## zirconium diselenide, 2D sheet
r2SCAN meta-GGA results
E_vac − E_VBM: 6.02 eV

## GeSb₂STe₃, 2D sheet, uniaxial ΔL/L0 = -3% along the in-plane direction orthogonal to a shortest lattice vector
DFT (PBEsol) results
remark: doubtful
E_vac − E_VBM: 4.76 eV